First-principles data

HfIr3, (111) slab, t ≈ 9 Å, outermost Hf atoms replaced with V
functional: PBEsol
density of states within about 0.2 eV of the Fermi level: 1.144 states/eV per atom

L11 PtCu, (10-10) facet, 6.2 Å thick film
functional: PBEsol
density of states within about 0.2 eV of the Fermi level: 0.826 states/eV per atom

ZrSi2 [Fddd], (001) surface, 6.7 Å film
functional: RPBE
density of states within about 0.2 eV of the Fermi level: 0.711 states/eV per atom

rock-salt YSb [Fm-3m], (001) surface, 18.6 Å film
functional: WC
density of states within about 0.2 eV of the Fermi level: 0.119 states/eV per atom

Ti2NbAl3 [P-3m1], (10-10) surface, 15.6 Å film
functional: LDA
density of states within about 0.2 eV of the Fermi level: 0.793 states/eV per atom

CoNi2Si6 [P-3m1]
functional: LDA
density of states within about 0.2 eV of the Fermi level: 0.210 states/eV per atom

MoAl5 [P6322], (10-10) facet, 4.2 Å thick film
functional: PBEsol
density of states within about 0.2 eV of the Fermi level: 0.694 states/eV per atom

BeGePAs [R3m], (11-20) facet, 5.7 Å thick film
functional: PBE
remark: doubtful
density of states within about 0.2 eV of the Fermi level: 0.259 states/eV per atom